First-principles data

SnFeMnNb in F-43m, #216
functional: DFT-HSE06
theoretical E<sub>g</sub>: 0.00 eV

YPd5Si in P4/mmm
functional: DFT-r2SCAN
bulk modulus B: 154 GPa

double perovskite ScLiK<sub>2</sub>F<sub>6</sub>
functional: DFT-r2SCAN
mean Bader basin volume V<sub>Bader</sub> of K: 17.8 Å³
mean Bader basin volume V<sub>Bader</sub> of Li: 3.0 Å³
mean Bader basin volume V<sub>Bader</sub> of Sc: 7.9 Å³
mean Bader basin volume V<sub>Bader</sub> of F: 14.5 Å³

Ba5V5O14 in C2
functional: r2SCAN+U shifted to the HSE06 gap
RI at 589 nm (23° from the c axis): 2.78
refractive index at 589 nm for light polarized along b: 2.85
n(589 nm) at 23° from the a axis: 3.85